First-principles data

formula	case	method	remark	charge state stable throughout the bandgap of single-layer MoS2 [e]
O vacancy near the interface of amorphous HfO2 on monolayer MoS2	within a-HfO2, 5.2 Å beyond interface 1, first shell of 4 Hf	r²SCAN+rVV10	one site in one model; shallow levels aren't counted; a nearby site is lower; a lower state of another sort isn't counted; a lower structure may be missing	2